Crystal  Space group  System  Functional  Net magnetic moment [μB per atom]
manganese silicon nitride  No. 33  ferromagnetically ordered  vdW-DF-cx  1.25